Computed values

According to HSE, Fe on Al's site in α-Al2O3 (R-3c) (charge +1, 2 unpaired electrons) has an on-site force constant of Fe (softest direction) of 31.4 eV/Å², an on-site force constant of Fe (intermediate direction) of 33.8 eV/Å² and an on-site force constant of Fe (stiffest direction) of 36.8 eV/Å².